Pd3Au4AgSn8 [P-3m1], neutral Ag-on-Au antisite (next to 2 Pd and 6 Sn), 48-atom cell by r²SCAN → mean radial shift ⟨Δr⟩ of the defect's first neighbours (negative if inward) 0.009 Å, largest displacement of a host atom 0.023 Å
Au3MgPd3(0001) surface [P63/m, #176], 9.3 Å film by r²SCAN+D3(BJ)-ATM (remark: doubtful) → workfunction 4.96 eV